DFT results

[DFT-PBEsol] CuAu-ordered InGaP2 in P-4m2: calculated density = 4.521 g/cm3, mean nearest-neighbour distance = 2.417 Å, lattice parameter a = 3.989 Å, length of lattice vector c = 5.689 Å, average distance from the P site to its 4 nearest neighbors = 2.452 Å
[DFT-PBEsol] SiC (carborundum) in P6_3/mmc, No. 194: calculated density = 3.966 g/cm3, mean nearest-neighbour distance = 2.032 Å, lattice parameter a = 2.859 Å, length of lattice vector c = 4.743 Å, shortest Si–X distance (X any atom) = 2.032 Å; vs measured: SiC (α (hexagonal), P63mc): density 3.211 g/cm³